| Formula | Theory | Remark | Hole barrier from the first layer into the second [eV] |
|---|---|---|---|
| Ga0.875In0.125N/In0.25Al0.4375Ga0.3125N (substrate: Ga0.875In0.125N(0001)) | HSE06 with spin–orbit coupling | this method failed a lab check: barrier for holes | 0.240 |
| LaLuO3/Pb0.5Ba0.5ZrO3 (substrate: Pb0.5Ba0.5ZrO3(001)) | a dielectric-dependent hybrid with spin–orbit coupling | the hole barrier from the first layer into the second missed its lab check | -0.268 |